When the reaction Si-H* + Hf(MeCp)2Me(OMe) → Si-OMe* + HfH(MeCp)2Me (Hf(MeCp)2Me(OMe) = methoxo(methyl)bis(methylcyclopentadienyl)hafnium) on 4H-SiC(0001) slab with every top-layer silicon atom terminated by one hydrogen atom (0.98 nm² periodic slab model) is calculated with ωB97M-V//r2SCAN+rVV10 (remark: not checked against measurements; on the hexagonally stacked one of this polytype's two terraces), the ΔE, separated reactants → adsorbed products is -0.45 eV, the reaction energy including product desorption, relative to the separated reactants is 0.36 eV and the E$_{des}$ of the gaseous product is 0.82 eV. When the reaction [C6H5N]H* + MoO2Cl2 → [C6H5N]MoO2Cl* + HCl at a full inhibitor layer of aniline (bound by aniline → C6H6N* + H*; 1.7 per nm²), less one molecule per cell, on bare amorphous HfO$_{2}$ surface (1.19 nm² periodic slab model) is calculated with rev-vdW-DF2//r2SCAN+rVV10 (remark: not checked against measurements; one patch of a glass that a learned potential made; the reference layer relaxed to a lower form), the reaction energy including product desorption, relative to the separated reactants is -0.60 eV. When the reaction MoCl5 → MoCl4* + Cl* at a full inhibitor layer of phenylphosphonic acid (bound by PhPO3H2 → PC6H6O3* + ½ H2; 4.5 per nm²), less one molecule per cell, on pristine (100) surface of TiN (1.78 nm² periodic slab model) is calculated with rev-vdW-DF2//r2SCAN+rVV10 (remark: not checked against measurements; a product has no bond to the surface, and might desorb), the ΔE, separated reactants → adsorbed products is -1.83 eV. When the reaction Hf(NMe2)4 → C8H23HfN4* + H* (by C-H scission; Hf(NMe2)4 = tetrakis(dimethylamido)hafnium) at a full inhibitor layer of (dimethylamino)dimethyl(3,3,3-trifluoropropyl)silane (bound by SiMe2(C2H4CF3)(NMe2) → SiC6H13NF3* + CH3*; 1.3 per nm²) on W (110), bare (1.48 nm² periodic slab model) is calculated with optB88-vdW//r2SCAN+rVV10 (remark: not checked against measurements; the inhibitors move aside, over an unknown barrier), the ΔE, separated reactants → adsorbed products is -0.95 eV. When the reaction N-H* + Si(NCO)4 → N-Si(NCO)3* + HNCO on amorphous Si$_{3}$N$_{4}$ with surface densities of 4.3 NH$_{2}$ and 4.3 NH per nm² (1.16 nm² periodic slab model) is calculated with HSE06-D3(BJ)//r2SCAN+rVV10 (remark: not checked against measurements; its edge-sharing tetrahedra may be unusually reactive; one patch of a glass that a learned potential made; the slab has a lower form), the ΔE, separated reactants → adsorbed products is -1.55 eV, the reaction energy including product desorption, relative to the separated reactants is -0.96 eV and the E$_{des}$ of the gaseous product is 0.59 eV. We ran rev-vdW-DF2//r2SCAN+rVV10 on the reaction Mo(PhEt)(PhEt·H)* + H2 → MoH(PhEt)* + PhEt·H2 on O-Mo(PhEt)(PhEt·H)*-modified a-Ta$_{2}$O$_{5}$ (4.7 OH per square nanometre), the chemisorbed product of O-H* + Mo(PhEt)2 → O-Mo(PhEt)(PhEt·H)* (1.27 nm² periodic slab model) (remark: not checked against measurements; one patch of a glass that a learned potential made; the precursor's own reaction is doubtful; the reference surface isn't in its lowest form; the slab has a lower form; the surface rearranged as it relaxed) and found that its ΔE, separated reactants → adsorbed products is 0.18 eV, its reaction energy including product desorption, relative to the separated reactants is 0.21 eV and its E$_{des}$ of the gaseous product is 0.03 eV. When the reaction O-H* + RuO4 → O-RuO3(OH)* on amorphous InGaZnO4 with 6.9 OH per nm² (1.16 nm² cell) is calculated with r2SCAN+rVV10 (remark: not checked against measurements; one patch of a glass that a learned potential made; the slab has a lower form), the ΔE, separated reactants → adsorbed products is -0.14 eV. When the reaction CoCp(CO)2 → Co(CO)2* + C5H5* (CoCp(CO)2 = dicarbonyl(cyclopentadienyl)cobalt) at a full inhibitor layer of acetylacetone (enol) (bound by Hacac → C5H7O2* + ½ H2; 2.7 per nm²) on Co (0001), bare (1.47 nm² periodic slab model) is calculated with optB88-vdW//r2SCAN+rVV10 (remark: not checked against measurements; the inhibitors move aside, over an unknown barrier), the ΔE, separated reactants → adsorbed products is 0.24 eV. We ran rev-vdW-DF2//r2SCAN+rVV10 on the reaction Hf(NMe2)4 → C8H23HfN4* + H* (by C-H scission; Hf(NMe2)4 = tetrakis(dimethylamido)hafnium) on bare (010) surface plane of NiSi (Pnma indexing, shortest cell edge along b) (1.13 nm² periodic slab model) (remark: not checked against measurements; the slab has a lower form) and found that its ΔE, separated reactants → adsorbed products is -2.13 eV. When the reaction AlHMe2 → AlHMe* + Me* (AlHMe2 = hydridodimethylaluminium) on Ru (0001), bare (1.01 nm² periodic slab model) is calculated with RPBE//r2SCAN+rVV10 (remark: not checked against measurements; other bonds change too), the energy change from isolated reactants to adsorbed products, surface annealed is -2.21 eV. When the reaction [C2H3O2]* + HfCp(OMe)3 → OMe* + [C2H3O2]Hf(C5H5)(OMe)2* (HfCp(OMe)3 = (cyclopentadienyl)trimethoxohafnium) at a full inhibitor layer of acetic acid (bound by AcOH → C2H3O2* + ½ H2; 6.7 per nm²) on bare Cu(111) (1.48 nm² cell) is calculated with optB88-vdW//r2SCAN+rVV10 (remark: not checked against measurements; a product has no bond to the surface, and might desorb; a surface atom is drawn up, over an unknown barrier), the ΔE, separated reactants → adsorbed products is 0.95 eV. When the reaction Si-H* + Ge2H6 → Si-GeH2(GeH3)* + H2 on hydrogen-terminated silicon (110) surface with one H atom on each topmost Si (1.25 nm² periodic slab model) is calculated with HSE06-D3(BJ)//r2SCAN+rVV10 (remark: not checked against measurements), the ΔE, separated reactants → adsorbed products is -0.52 eV, the reaction energy including product desorption, relative to the separated reactants is -0.46 eV and the E$_{des}$ of the gaseous product is 0.06 eV. When the reaction O-H* + Mn(EtCp)2 → O-Mn(EtCp)* + EtCpH (Mn(EtCp)2 = bis(ethylcyclopentadienyl)manganese) on methylated amorphous SiO$_{2}$ as a model for SiOCH, with 2.8 Si–CH$_{3}$ nm⁻² and 1.4 OH nm⁻² (1.45 nm² periodic slab model) is calculated with optB88-vdW//r2SCAN+rVV10 (remark: not checked against measurements; one patch of a glass that a learned potential made; the gas's spin state is unsure; the slab may have a lower form), the ΔE, separated reactants → adsorbed products is -1.65 eV, the reaction energy including product desorption, relative to the separated reactants is -0.62 eV and the ΔE, separated reactants → separated products, annealed surface is -0.81 eV. When the reaction Ru(dmbd)(CO)3 → Ru(dmbd)(CO)2* + CO (Ru(dmbd)(CO)3 = tricarbonyl(2,3-dimethylbutadiene)ruthenium) on Si$_{0.5}$Ge$_{0.5}$(100)-(2×1) slab with one H adsorbed on each atom of the surface dimers (1.22 nm² periodic slab model) is calculated with rev-vdW-DF2//r2SCAN+rVV10 (remark: not checked against measurements; one random arrangement of the alloy), the ΔE, separated reactants → adsorbed products is 0.35 eV, the reaction energy including product desorption, relative to the separated reactants is 0.48 eV and the E$_{des}$ of the gaseous product is 0.13 eV. We ran r2SCAN+rVV10 on the reaction Ru(cymene)(chd) → C16H21Ru* + H* (by C-H scission; Ru(cymene)(chd) = (1,3-cyclohexadiene)(p-cymene)ruthenium) on Pt (111), bare (1.07 nm² periodic slab model) (remark: not checked against measurements; its electronic state is in doubt) and found that its ΔE, separated reactants → adsorbed products is -2.98 eV. When the reaction [C5H4N]H* + MoCl5 → [C5H4N]MoCl4* + HCl at a full inhibitor layer of pyridine (bound by pyridine → C5H4N* + H*; 2.0 per nm²) on OH-terminated a-MoO$_{3}$ (4.1 OH/nm²) as a model for molybdenum native oxide (1.46 nm² periodic slab model) is calculated with HSE06-D3(BJ)//r2SCAN+rVV10 (remark: not checked against measurements; its electronic state is in doubt; may be too low, as electrons probably enter the slab's coarsely sampled conduction band; one patch of a glass that a learned potential made), the reaction energy including product desorption, relative to the separated reactants is -1.67 eV. When the reaction MoO2Cl2 → MoO2Cl* + Cl* at a full inhibitor layer of aniline (bound by aniline → aniline*; 1.3 per nm²), less one molecule per cell, on Ir (111), bare (1.59 nm² periodic slab model) is calculated with optB88-vdW//r2SCAN+rVV10 (remark: not checked against measurements), the ΔE, separated reactants → adsorbed products is -2.25 eV. When the reaction CoCp(CO)2 → Co(C5H5)(CO)* + CO* (CoCp(CO)2 = dicarbonyl(cyclopentadienyl)cobalt) on Mo (110), bare (1.12 nm² periodic slab model) is calculated with RPBE//r2SCAN+rVV10 (remark: not checked against measurements), the energy change from isolated reactants to adsorbed products, surface annealed is -2.58 eV. We ran optB88-vdW//r2SCAN+rVV10 on the reaction Hf(NMe2)4 → Hf(NMe2)3* + NMe2* (Hf(NMe2)4 = tetrakis(dimethylamido)hafnium) on pristine (110) surface of RuO$_{2}$ (1.18 nm² periodic slab model) (remark: not checked against measurements; its electronic state is in doubt; r2SCAN+rVV10's magnetism here may be an artefact) and found that its energy change from isolated reactants to adsorbed products, surface annealed is -6.18 eV. We ran HSE06-D3(BJ)//r2SCAN+rVV10 on the reaction O-H* + MoCl5 → O-MoCl4* + HCl on hydroxylated (0001) surface of hexagonal La$_{2}$O$_{3}$ with 10.0 OH groups per nm² (1.20 nm² periodic slab model) (remark: not checked against measurements; the slab has a lower form; the surface has many forms, and lower ones may exist) and found that its ΔE, separated reactants → adsorbed products is -3.42 eV, its reaction energy including product desorption, relative to the separated reactants is -3.26 eV and its E$_{des}$ of the gaseous product is 0.16 eV. We ran ωB97M-V//r2SCAN+rVV10 on the reaction Ru(acac)2(CO)2 → Ru(acac)2(CO)* + CO (Ru(acac)2(CO)2 = bis(acetylacetonato)dicarbonylruthenium) on amorphous Al$_{2}$O$_{3}$ film surface with an areal OH density of 7.2/nm² (2.22 nm² periodic slab model) (remark: not checked against measurements; one patch of a glass that a learned potential made; the slab has a lower form) and found that its reaction energy including product desorption, relative to the separated reactants is -0.45 eV. When the reaction Ru(tmm)(CO)3 → Ru(tmm)(CO)2* + CO (Ru(tmm)(CO)3 = tricarbonyl(trimethylenemethane)ruthenium) at a full inhibitor layer of ethanol (bound by EtOH + OH* → C2H5O* + H2O; 5.7 per nm²), less one molecule per cell, on OH-terminated wz-CoO(0001), 5.7 bridge-bonded OH per nm², a model for cobalt's native oxide (1.40 nm² periodic slab model) is calculated with optB88-vdW//r2SCAN+rVV10 (remark: not checked against measurements; this method nearly closes the oxide's gap), the ΔE, separated reactants → adsorbed products is 1.74 eV and the reaction energy including product desorption, relative to the separated reactants is 1.75 eV.